r2SCAN meta-GGA run on ZrInSb2 [Amm2], (010) surface, 7.9 Å film finished: electronic density of states near the Fermi level (within about 0.2 eV) = 0.401 states/eV per atom
r2SCAN+SOC run on TaPt [Pmma] finished: electronic density of states near the Fermi level (within about 0.2 eV) = 0.745 states/eV per atom, mean Fermi velocity ⟨vF⟩ = 3.980 10⁵ m/s
HSE06 hybrid DFT run on Y4CoPd [C2/c], (001) surface, 7.6 Å film finished: electronic density of states near the Fermi level (within about 0.2 eV) = 0.694 states/eV per atom
r2SCAN+SOC run on Hf2RhAu3 [P4mm], (110) surface, 7.4 Å film finished: electronic density of states near the Fermi level (within about 0.2 eV) = 0.558 states/eV per atom